Crystal	Symmetry	System	Method	Lowest zone-center optical phonon frequency (negative if imaginary) [cm^-1]
CdHgS2	P3m1	-	PBE	32.05
zinc blende AsGa	-	uniaxially strained by +1.6% along [110]	PBE	244.9